Computed values

crystal; system; method; remark; transverse orbital magnetoresistance ratio averaged over three axes for field times mean free path of 100 T nm [%]; transverse orbital magnetoresistance ratio averaged over three axes for field times mean free path of 1000 T nm [%]; relative resistivity change from orbital motion in a longitudinal magnetic field, averaged over three axes at Bℓ = 100 T nm [%]; relative resistivity change from orbital motion in a longitudinal magnetic field, averaged over three axes at Bℓ = 1000 T nm [%]
C14 Laves phase Cu3Mg2Si; r2SCAN-optimized geometry; r2SCAN + Boltzmann transport with a constant mean free path; not checked against measurements; 2.0; 48; 0.74; 19
L10 AuCu; r2SCAN-optimized geometry; PBEsol + Boltzmann transport with a constant mean free path; "not checked against measurements; the lattice has imaginary phonons at 295 K in one or more functionals"; 0.93; 21; 0.11; 1.9